Simulation summary

compound, symmetry, system, theory, strain energy Es [meV atom⁻¹], average in-plane stress (σxx + σyy)/2 (tensile > 0) [GPa]
chalcopyrite silver thioaluminate, "I-42d, no. 122", "(100) biaxial strain, ε = +2%", DFT-PBEsol, 3.241, 1.310